Computed values

Pd4PtSnP(112) surface (P4/mmm) by RPBE => energy of CH4's fragments side by side in RPBE 0.73 eV